Simulation summary

Q: What does rev-vdW-DF2 with spin-orbit coupling give for a 5-layer stack of H-MoTe2 in AbA BcB CaC BcB CaC stacking (stacking written from the bottom layer up, anion sites capitalized) (remark: not checked against measurements)?
A: The conduction band minimum relative to the vacuum above (at 0.63 of the way from Γ to K) is -4.189 eV, the share of the conduction band minimum on layer 1 from the bottom is 20 %, the share of the conduction band minimum on layer 2 from the bottom is 31 %, the share of the conduction band minimum on layer 3 from the bottom is 24 %, the share of the conduction band minimum on layer 4 from the bottom is 20 % and the share of the conduction band minimum on layer 5 from the bottom is 6 %.